Within r²SCAN+U, trigonal MnSrAsO6 (No. 149) is found to have an oxygen 2p occupation number per atom of 4.9 and a centroid of the occupied O 2p PDOS (EF = 0) of -2.45 eV.

Within DFT-r2SCAN, Sc4Ru2GaSn (R-3m) is found to have a scandium 3d occupation number per atom of 1.9, a centroid of the occupied Sc 3d PDOS (EF = 0) of -2.09 eV, a ruthenium 4d occupation number per atom of 7.5, a centroid of the occupied Ru 4d PDOS (EF = 0) of -2.12 eV, a gallium 4s occupation number per atom of 1.2 and a centroid of the occupied Ga 4s PDOS (EF = 0) of -6.95 eV.

Within r²SCAN+U, RbTl2UI8 (P-1) is found to have a uranium 5f occupation number per atom of 2.8, a mean energy of the filled uranium 5f states measured from the valence band edge of -1.62 eV, an iodine 5p occupation number per atom of 5.2 and a mean energy of the filled iodine 5p states measured from the valence band edge of -1.68 eV.

Within DFT-r2SCAN, tetragonal BiIn2Ti5 (No. 139) is found to have a titanium 3d occupation number per atom of 3.0, a centroid of the occupied Ti 3d PDOS (EF = 0) of -1.23 eV, an indium 5s occupation number per atom of 1.1, a centroid of the occupied In 5s PDOS (EF = 0) of -6.23 eV, an indium 5p occupation number per atom of 2.5 and a centroid of the occupied In 5p PDOS (EF = 0) of -3.07 eV.